{"formula": "Br2 F2 Fe1 Tl2", "sg": "C2/m", "xc": "r2SCAN+U+rVV10 shifted to the HSE06 gap", "direct absorption onset at α = 1 μm⁻¹ [eV]": 3.88, "calculated absorption onset energy minus bandgap [eV]": 0.43, "direct absorption onset at α = 10 μm⁻¹ [eV]": 4.36, "direct optical absorption coefficient α at λ = 589 nm [per μm]": 0.00, "ideal solar cell efficiency η (thickness L = 0.5 μm, direct absorption) [%]": 0.2}